Compound  System  Theory  Remark  Isotropic ⁶⁹Ga hyperfine coupling a [MHz]  Axial ⁶⁹Ga hyperfine coupling b (A∥ = a + 2b) [MHz]
GaN  missing Ga atom paired with a Si substitutional on Ga, charge +1, spin 3/2, about C1 symmetry, nucleus: Ga with 4 N at 1.92 to 1.98 Å, 5.16 Å from the atom with the most spin  HSE06  a state with opposed spins is lower; the ground state is unsure; the isotropic part lacks core polarization  -37.8  -0.38